Computed values

Si-Si bond cleavage in SiH(SiH3)2-SiH3 (a cluster model of silicon) by F⁻ in aqueous solution (direct reaction in 1 M etchant without forming an adduct, 6 extra explicit solvent waters) was studied in PBE0-D3(BJ)/SMD//B3LYP-D4 (remark: this method missed its lab check; the change with temperature is unreliable), where its log10 of the per-bond transition state theory rate in s⁻¹ at 80 °C in 1 M etchant equals -6.8. Within r²SCAN+rVV10, a loss peak (mostly the Ge-H stretch of GeH bonded to three Si) in the infrared difference spectrum (after less before, reacting groups only, field normal to the surface, 20 cm-1 line width) of the step H* + H* → H2(g) (at two neighbouring top atoms (Ge-H and Ge-H)) on H/Si(111) (in-plane cell area of 1.2 nm²) (remark: not checked against measurements; the product may have lower forms) is found to have an equivalent single-line IR intensity of the bleach (peak-height basis, per cell) of 49 km/mol. Within harmonic transition-state theory on rev-vdW-DF2, the reaction SiH2Cl2* → SiH2Cl* + Cl* on Si-terminated IrSi(011) (axes b < a < c) precovered with 4.4 PF3 per nm² (in-plane cell area 1.57 nm²) (remark: this method missed its lab check on clean surfaces' barriers) is found to have a base-10 logarithm of the forward reaction rate constant in s⁻¹ at 200 °C of 1.4, a base-10 logarithm of the forward reaction rate constant in s⁻¹ at 300 °C of 3.1, a base-10 logarithm of the forward reaction rate constant in s⁻¹ at 400 °C of 4.2, a log10 of the reverse reaction rate per site in s⁻¹ at unit coverages and 300 °C of -0.2 and a log10(reaction probability per collision from the gas) at 300 °C, site blocking by the layer ignored of -10.3. the reactant complex of the gas-phase ligand exchange Cu(acac)2 + SiCl4 → Cu(acac)Cl + SiCl3OC(CH3)(CHC(CH3)(O)) (doublet; acac: acetylacetonate) was studied in r²SCAN-D4//ωB97X-D3(BJ) (remark: not checked against measurements), where its H(298 K) − ΣH(free reactants, 298 K) equals -22.4 kJ/mol. The nitrogen self-interstitial paired with the nitrogen self-interstitial in AlN (Cs-symmetric defect, net charge +2) was studied in RPBE at r²SCAN's lattice, where its shortest N–N bond length at the defect equals 1.285 Å. An In atom (bonded to 6 O; 3.22 Å from the defect) at an O vacancy (charge +2; the missing O was bonded to 2 In and 1 Ga; nearest metals Ga at 2.6 Å, In at 2.6 Å, In at 2.8 Å, In at 3.2 Å and In at 3.4 Å) in amorphous InGaO_x (In/Ga = 2/1) was studied in LAK on r²SCAN geometries (remark: such values missed their lab check, which had only other elements; a learned potential made the glass; includes a lasting rearrangement of the glass; the sign means little, as η is near 1), where its ¹¹⁵In quadrupolar coupling constant C_Q equals -192 MHz. An O atom (bonded to 2 In, 1 Ga and 1 Zn; 3.04 Å from the defect) at an O vacancy holding two H (charge 0; as two H on metals; the missing O was bonded to 4 In; nearest metals In at 2.1 Å, In at 2.2 Å, In at 2.5 Å, In at 2.5 Å and Ga at 3.6 Å) in amorphous In-Ga-Zn-O (In:Ga:Zn = 3:1:2) was studied in LAK on r²SCAN geometries (remark: such values missed their lab check; a learned potential made the glass), where its C_Q(¹⁷O) equals 3.93 MHz. Within HSE06 ΔSCF on r²SCAN geometries, a tin substitutional on hafnium paired with a barium substitutional on hafnium in m-HfO2 (charge -2, atom: Ba with 7 O at 2.39 to 2.65 Å, part of the defect) (remark: such values missed their lab check, which had only other elements) is found to have a Ba 3d BE shift referenced to the barium-on-hafnium defect with charge -2 of 0.15 eV. the GeH(OH)2-SiH3 + H2O2 reaction in water (Ge–Si bond oxidation, cluster model of SiGe) (stepwise oxidative pathway, 1 M etchant, 3 added explicit waters) was studied in PBE0-D3(BJ)/SMD//B3LYP-D4 (remark: this method missed its lab check), where its relative Gibbs free energy of TS1 (Si-O bond forming and 2 H transfers, 25 °C, separated reactants set to zero) equals 76.1 kJ/mol. Within ωB97X-D3(BJ), gaseous SiMe3(hfac)⁺ (doublet, in loosely held pieces, cation of: (hexafluoroacetylacetonato)trimethylsilane) is found to have a shortest Si–C interatomic distance of 1.827 Å and a shortest Si–O interatomic distance of 1.725 Å. Within r²SCAN-D4/SMD//B3LYP-D4, F⁻-induced Si–N bond scission in SiF3-NHSiH3 (a cluster representing silicon nitride) in water (4 extra explicit H2O, [etchant] = 1 M, associative pathway) (remark: this method missed its lab check; the change with temperature is unreliable; ωB97M-V's Si-N barriers are far below those from measured etch rates) is found to have a log10 of the per-bond transition state theory rate in s⁻¹ at 80 °C in 1 M etchant of 7.8. Cl-covered In0.5Ga0.5As(110) at a coverage of 8.2 Cl atoms/nm², starting from the clean surface (surface area of 1.46 nm² per cell) was studied in r²SCAN+rVV10 (remark: a rebuilt layer, which a real surface needn't reach; the alloy is an ordered stand-in), where its mean net atomic charge (Bader) before modification, surface Ga that gains 1 added Cl neighbors equals 0.67 e, its mean Bader charge of surface Ga bonded to 1 added Cl, after modification equals 1.01 e, its starting mean length of the surviving Ga–As back bonds at surface Ga to which 1 added Cl will be bonded equals 2.428 Å and its mean bond distance from surface Ga carrying 1 added Cl to its back-bonded As neighbours, intact bonds, after modification equals 2.486 Å. the aqueous oxidation of the Ge-H bond of GeH(SiH3)2-H (a cluster model of SiGe) by ClO⁻ (3 further explicit waters, etchant at 1 mol/L, one-step oxidation) was studied in ωB97M-V/SMD//B3LYP-D4 (remark: this method missed its lab check; the change with temperature is unreliable; B3LYP-D4 and ωB97M-V disagree, so the saddle may be misplaced; only the oxidant's O transfer was searched, and its Cl transfer may be much faster; ωB97M-V's barriers for Ge and SiGe are far above those from measured etch rates), where its Gibbs free energy of activation ΔG‡ at 80 °C for the greatest climb from the reactants or any previously reached minimum equals 139.9 kJ/mol and its log10 of the per-bond transition state theory rate in s⁻¹ at 80 °C in 1 M etchant equals -7.8. An O atom (bonded to 2 Ga and 2 Zn; 2.92 Å from the defect) at an O vacancy (charge +2; the missing O was bonded to 2 Ga and 1 Zn; nearest metals Zn at 2.2 Å, Ga at 2.9 Å, Ga at 3.4 Å, Ga at 3.4 Å and Zn at 3.4 Å) in amorphous Ga-Zn oxide (Ga:Zn = 2:1) was studied in DFT-r2SCAN (remark: not checked against measurements; a learned potential made the glass; includes a lasting rearrangement of the glass; without the cell's charged background, about 0.2 eV higher per unit of positive charge; with the core hole its sign may differ), where its initial-state contribution to the O 1s binding energy shift from the average over O atoms in the defect-free film equals 1.27 eV and its initial-state chemical shift of the O 1s XPS binding energy from the same atom's defect-free value equals 0.25 eV. A Zn atom (bonded to 3 O; to 4 O without the defect; 2.85 Å from the defect) at an O vacancy holding one H (charge +1; as H on metal; the missing O was bonded to 1 In and 3 Zn; nearest metals Zn at 2.0 Å, Zn at 2.1 Å, In at 2.4 Å, Zn at 2.8 Å and Zn at 3.4 Å) in amorphous InZnO_x (In/Zn = 1/3) was studied in DFT-r2SCAN (remark: not checked against measurements; a learned potential made the glass; without the cell's charged background, about 0.2 eV higher per unit of positive charge; with the core hole its sign may differ), where its initial-state contribution to the Zn 1s binding energy shift from the average over Zn atoms in the defect-free film equals 0.45 eV and its initial-state chemical shift of the Zn 1s XPS binding energy from the same atom's defect-free value equals 0.38 eV. Vacancy-mediated migration of rhenium in AlOs (Pm-3m, No. 221) (Re_Os + V_Os start, lowest-energy pair with Re on the Al site, rich limits from the elemental phases or spontaneous vacancy formation, competing phases ignored) was studied in DFT-r2SCAN (remark: this method missed its lab check; an upper bound; diffusion in real samples may be far faster), where its Q with thermal equilibrium vacancies (Os-rich limit) equals 4.20 eV and its Q with thermal equilibrium vacancies (Al-rich limit) equals 3.31 eV.